A (100) film of CaIrP (about 8 Å thick (on the ordered crystal's own axes)) was studied in LDA, where its density of states within about 0.2 eV of the Fermi level equals 0.446 states/eV per atom. a (110)-oriented PdCo$_4$Mn surface (P2/m) (6.6 Å thick) was studied in HSE06, where its net moment equals 2.06 μB/atom. Within HSE06, Cu$_4$FeS$_4$ (I-42m) is found to have a density of states within about 0.4 eV of the Fermi level of 0.269 states/eV per atom, a spin polarisation near the Fermi level of 70.91 % and a largest spin moment on one atom of 3.578 μB. Within PET-OMAD-S (machine-learned potential), the Ge$_\text{Al}$ defect (next to 2 P and 2 Sb) in Al$_2$Ga$_4$P$_3$Sb$_3$ (Cm) (1 out of 6) is found to have a substitution energy of 1.02 eV.